When a surface O atom (bonded to Ga, Zn and In, and to Zr of the adsorbate; 1.7 Å below the adsorbate-free surface's top heavy atom) beside intact adsorbed ZrCl4 on pristine surface of amorphous InGaZnO4 (surface concentration Γ = 0.86 nm⁻²) is calculated with r2SCAN+rVV10 (remark: one small patch, and a learned potential made the glass), the O–Ga bond length is 1.92 Å, the O–Zn bond length is 2.00 Å, the O–In bond length is 2.40 Å and the O(surface)-Zr(adsorbate) bond distance is 2.25 Å.